First-principles data

Calculations on Sc4CdSnC2 [P-6m2] with SevenNet-l3i5 (machine-learned potential) yield an isotropic shear modulus μ (Hill approximation) of 43.34 GPa, a Young's modulus (Voigt–Reuss–Hill average) of 110.3 GPa, an elastic tensor component C11 of 143.0 GPa, an elastic tensor component C12 of 52.47 GPa, an elastic tensor component C13 of 52.68 GPa and an elastic tensor component C33 of 128.2 GPa.